Crystal & Space group & Case & Functional & Result \\
\hline
(100)-oriented CrFeYSi$_{2}$ surface & I-4m2 & 7.7-Å-thick slab & WC & magnetic moment per atom 0.69 Bohr magnetons per atom \\
Y2MnSnO6 & R3 & neutral O vacancy (site 2 of 2), 40-atom cell, from the pure elements & DFT-PBEsol & E$_{form}$ 4.79 eV \\
AlInCu$_{2}$S$_{3}$Se & P1 & point defect Hg$_{\mathrm{Cu}}$ (site 1 of 2), site fraction 1/8 & r2SCAN+rVV10 & substitutional energy 1.79 eV \\
Ni$_{11}$CoFe$_{4}$ & C2/m & - & DFT-r2SCAN & electronic density of states near the Fermi level (within about 0.4 eV) 0.557 states/eV per atom; spin polarization near the Fermi level -52.98 %; maximum local spin moment 3.195 μB \\